- PbLu15W7TcO48 (P1): HSEsol D_calc 9.75 g/cc, formation energy ΔEcp relative to the most competing phases 16 meV atom⁻¹